First-principles data

Compound, Space group, Functional, Remark, Enthalpy of mixing ΔH_mix from the Cm end members PbCd3Zn2Se6 and PbMg3Zn2Se6 [meV/atom]
PbMgCd2Zn2Se6, Cm, WC, doubtful: it includes the strain energy of another functional's geometry, 0.853